HSE06 hybrid DFT gives Pt8LiCu23 (P4/mmm) a DOS near EF (about ±0.4 eV) of 0.264 states/eV per atom.
DFT (PBEsol) gives TaNb2CrN2 (P4/nmm) a B0 of 288 GPa.
HSE06 hybrid DFT predicts that the point defect S_P (next to 3 Fe and 6 Ti) in TiFeP (P-62m) (sublattice concentration 1/9) has a DOS near EF (about ±0.4 eV) of 0.319 states/eV per atom.
HISS predicts that Li2UBr6 (C2/m) has a largest on-site spin moment of 1.918 μB.